Formula  System  Functional  Remark  O 1s CLS vs. C-bonded O in gas-phase CO<sub>2</sub> [eV]
amorphous InGaZnO<sub>4</sub> with a surface OH density of 6.9 nm⁻²  O atom (in CO2; bonded to C, and to In of the surface) of reacted CO2 (turned into CHO3 (with OH from the slab, on In and Zn)), surface concentration Γ = 0.86 nm⁻²  PBEsol ΔSCF on r2SCAN+rVV10 geometries  not checked against measurements; one small patch, and a learned potential made the glass; the surface is metastable, as it has a lower form; other products may be lower  -4.48